{"formula": "SiTe2(110) slab", "sg": "No. 122", "case": "thickness t = 6.7 Å", "xc": "PBE0@PBE", "electron affinity [eV]": 3.59}